SrCuGa6 (P4/mmm)
functional: r2SCAN meta-GGA
remark: metallic, and in good metals electrons carry most of the heat
B/G: 1.98
P-wave velocity V_P: 4.27 km/s
shear wave velocity: 2.35 km/s
average sound velocity: 2.62 km/s
Debye temperature θ_D: 292 K
amorphous limit of the lattice thermal conductivity: 0.70 W/m·K